crystal; space group; system; theory; remark; result
germanium (Ge); -; fluorine-carbon pair (Fᵢ–C_Ge), at the measured lattice, charge -1, C2v symmetry, local vibrational mode: the 3rd highest of 3; r2SCAN meta-GGA; the cell may be too small; "fractional contribution of the defect's carbon atom to the kinetic energy of the mode 0.94; tilt of the defect C atom's oscillation direction away from ⟨110⟩ 0 °"
amorphous In-Ga-Zn oxide (In:Ga:Zn = 5:1:6); -; "H atom (of a hydroxyl; nearest O at 0.970 and 2.44 Å; its O has In at 2.24 Å (which has 6 O), In at 2.25 Å (5 O), Zn at 2.27 Å (5 O)) at interstitial H (charge +1; as a hydroxyl; nearest metals In at 2.6 Å, In at 2.6 Å, Zn at 2.7 Å, Zn at 2.7 Å and In at 3.0 Å)"; LAK on r2SCAN geometries; "such values missed their lab check, which had only other elements; a learned potential made the glass"; "nuclear quadrupole coupling constant C_Q of ²H 0.290 MHz; η_Q 0.05"
one adsorbed Mg atom on an Fe(100) substrate; -; -; transition-state theory on RPBE; the same calculation in r2SCAN+rVV10 missed its lab check on barriers; "Γ_hop per path in the easiest direction at 25 °C 3.8e+08 s⁻¹; Γ_hop per path in the easiest direction at 100 °C 2.4e+09 s⁻¹; Γ_hop per path in the easiest direction at 250 °C 1.9e+10 s⁻¹; Γ_hop per path in the easiest direction at 400 °C 6.1e+10 s⁻¹"
free-standing ZrO₂ slab (parent phase: antipolar orthorhombic Pbca, orientation: (100), cation layers: 6); -; indexed on a 10.1 × 5.3 × 5.1 Å cell, at -3% biaxial strain, bare; one-shot HSE06 on r2SCAN+rVV10 orbitals and geometries; "this method missed its lab check; it may have no barrier to the lower form; only metastable; the k-mesh can miss a band edge"; "bulk-referenced IP of the surface with the higher vacuum energy 8.82 eV; ionisation energy I from bulk E_v at the face with lower E_vac 8.79 eV"
non-polar orthorhombic (Pbcn) HfO2 with Lu on 6.25% of the cation sites and compensating vacancies on 1.56% of the O sites; -; clamped to the polar phase's (001) plane at -2% biaxial strain, in its own lowest orientation, one quasi-random Hf30Lu2O63 cell; r2SCAN+rVV10; not checked against measurements; computed E_gap (counting any defect levels) 4.01 eV
polar orthorhombic hafnia; Pca2₁, No. 29; titanium substituting for hafnium (Ti_Hf), charge -1, spin 1/2, about C1 symmetry, nucleus: O with 3 Hf at 2.09 to 2.20 Å and 1 Ti at 2.18 Å, 2.18 Å from the atom with the most spin; PBEsol on HSE06 geometries; the electron may be partly the host's own; "isotropic part of the ¹⁷O hyperfine tensor 2.33 MHz; ¹⁷O dipolar hyperfine coupling T (A∥ = a_iso + 2T) -2.42 MHz; ¹⁷O NQCC -1.50 MHz; net unpaired spin inside the atomic Voronoi polyhedron 0.017 electrons"
4H-silicon carbide; -; vanadium substituting for carbon, 4H polytype, quasi-cubic (k) C site, neutral, 3 unpaired electrons, V relaxed off the site, like an interstitial beside a vacancy; r2SCAN + T-matrix; "not checked against measurements; leaves out scattering by the defect's spin or reorientation"; lowest frequency of resonant phonon scattering, identified from phase shifts, sharp or broad 5.7 THz
ordered In₀.₂₅Al₀.₇₅P; P4̄3m, No. 215; cerium substituting for indium (Ce_In), an ordered alloy; HSE06 hybrid DFT; -; "nearest-neighbour Ce–P distance, charge state +1 2.64 Å; Ce dopant offset from the lattice site at q = +1 0.05 Å; nearest-neighbour Ce–P distance, charge state 0 2.73 Å; Ce dopant offset from the lattice site at q = 0 0.04 Å"
the reaction AlH(CH3)2* → AlH(CH3)* + CH3* on Al/Ir-terminated IrAl(110) precovered with 3.9 Al per nm²; -; 1.02 nm² cell; RPBE//rev-vdW-DF2; "this method puts whole depositions too far uphill; it may split as it lands; an adsorbed state may be short-lived"; surface reaction energy ΔE, each adsorbate in its own cell -0.97 eV
adsorbed N₂O → adsorbed NO + adsorbed N on Ru(0001) bearing 1.9 adsorbed chd per nm²; -; 1.59 nm² cell, chd: 1,3-cyclohexadiene; rev-vdW-DF2; -; "breaking N–N bond length in the transition state 1.68 Å; transition-state imaginary-mode wavenumber with immobile slab atoms, sign dropped 329 1/cm; q_ads(TS), net Bader charge -1.30 e; E_ZPE(TS) − E_ZPE(IS) -0.02 eV"
low-cristobalite SiO₂(101) (single-silanol coverage: 4.9 nm⁻²); -; "band of the Si-O stretch of OH bonded to Si (mixed with the motion of the slab's own bonds; one mode per cell) at the reacting site before the step O-HfCl3* + H2S → O-HfCl2(SH)* + HCl (earlier: HfCl4 binds at O-H and loses Cl as HCl), 1.6 nm² cell"; DFT (PBEsol); such values missed their lab check in r2SCAN+rVV10; harmonic frequency 953 1/cm
amorphous Al₂O₃ film on amorphous InGaZn₄O₇; -; "Ga atom (bonded to 3 O at 1.88 to 2.06 Å and 1 Zn at 2.38 Å; 1.7 Å from the defect's centre; 2.2 Å into the amorphous InGaZn4O7 from the interface) at an O vacancy (charge 0; 1.0 Å into the amorphous InGaZn4O7 from the interface) in a stack"; HSE06 hybrid DFT; "one small model of the interface; includes a wider rearrangement of the stack; atoms move off their sites"; IAO partial charge on Ga in the ground state 0.32 e
inward migration of O at the Mo₃Si(110) surface with Si termination; -; 1.5 O atoms/nm², from its most stable site up to 2.15 Å deep to that 2.15 to 4.3 Å deep; r2SCAN+rVV10 on rescaled rev-vdW-DF2 geometries; "not checked against measurements; not the effective barrier, as the route passes a lower minimum that would trap the atom"; saddle-point energy relative to the initial site, ZPE not included 0.57 eV
bond-breaking step H₂O* → OH* + hydrogen adatom on rhodium (111) with a preadsorbed PF₃ density of 3.0 nm⁻²; -; 1.01 nm² cell; RPBE//rev-vdW-DF2; not checked against measurements; surface reaction energy ΔE, each adsorbate in its own cell 0.31 eV
Ta in place of one Ti atom 0.6 Å below the Si/Ti-terminated C54-TiSi2(131) surface; -; axes a < b < c; rev-vdW-DF2; -; "vertical offset of Ta above the highest atoms of the clean substrate -0.65 Å; off-center displacement of Ta 0.04 Å; r(Ta–nearest Si) 2.55 Å; r(Ta–nearest Ti) 3.16 Å; Bader net atomic charge Q(Ta) 0.72 e; greatest distance moved by a host atom 0.07 Å"
zero-bias MIM junction of FE ZrO₂(001) (Pca2_1) with W(110) on both sides; -; 8 cation planes thick, bcc W strained to fit the film, abrupt single-domain model, polarization counted from cubic fluorite, with 1/2 O removed for each outermost cation at its top interface, polarized away from the top interface; r2SCAN+rVV10; not checked against measurements; out-of-plane polarization ratio P_mid-film/P_bulk 109 %